DFT results

Formula & Space group & Theory & Result \\
\hline
Mg3Al2O6 & R3m & r²SCAN+D3(BJ)-ATM & hole mass (harmonic mean over directions) 2.953 m_e \\
Ge3PO4F3 & P1 & r2SCAN & hole mass (harmonic mean over directions) 2.085 m_e; shear modulus (Hill average) 9.33 GPa; Young's modulus (Hill average) 22.57 GPa; Poisson's ratio (Hill average) 0.209; longitudinal speed of sound in a polycrystal 2.727 km/s \\